Simulation summary

[r²SCAN] near-interfacial O_i defect in an a-ZrO2/a-Al2O3 stack, 4.4 Å from interface 2 on the a-ZrO2 side, q = +2: 2 O + 1 Zr neighbours, q = -2: 3 Zr neighbours (remark: one site in one model; shallow levels aren't counted; includes a wider rearrangement of the stack; the defect moves or rebonds away from this site; its depth differs with its charge): stable charge with the Fermi level at the VBM of amorphous ZrO2 = 1 e, stable charge with the Fermi level at the CBM of amorphous ZrO2 = -2 e